## GdGaO₂ (Pmmn)
r2SCAN meta-GGA results
magnetic moment: 0.00 μB per atom

## MoSi2-type OsAl₂
r2SCAN meta-GGA results
magnetic moment: 0.00 μB per atom

## BiNb2O7 (P2)
r2SCAN+rVV10 results
remark: the magnetic order is undecided
magnetic moment: 0.00 μB per atom

## Ti₃Pt₅ (Ibam)
r2SCAN meta-GGA results
magnetic moment: 0.00 μB per atom

## Fe₄CoPd₆Pt₇ (Amm2)
r2SCAN meta-GGA results
magnetic moment: 1.15 μB per atom

## Ta₃Ir₃Bi₂ (P1̄)
r2SCAN+rVV10 results
magnetic moment: 0.00 μB per atom

## La₂Yb₂Te₅ (Pnma)
r2SCAN+rVV10 results
remark: the magnetic order is undecided
magnetic moment: 0.01 μB per atom

## NaBaMnTaO6 (F-43m)
HSE06 hybrid DFT results
magnetic moment: 0.00 μB per atom

## dicalcium silicide (Fm3̄m)
r2SCAN meta-GGA results
magnetic moment: 0.00 μB per atom

## Sc₅Pd₂Bi (I4/mcm)
r2SCAN meta-GGA results
magnetic moment: 0.00 μB per atom

## GaSnNO₄ (Pc)
r2SCAN+rVV10 results
magnetic moment: 0.00 μB per atom

## La3AcAl4O12 (Cmmm)
HSE06 hybrid DFT results
magnetic moment: 0.00 μB per atom

## NiSe₄ (P1)
r2SCAN+rVV10 results
remark: the magnetic order is undecided
magnetic moment: 0.03 μB per atom

## Mn₂WAl (Fm3̄m)
r2SCAN+rVV10 results
magnetic moment: 1.28 μB per atom

## Y₂PtSe₅ (P3̄)
r2SCAN+rVV10 results
magnetic moment: 0.00 μB per atom

## YSbO₄ (P2/c)
r2SCAN meta-GGA results
magnetic moment: 0.00 μB per atom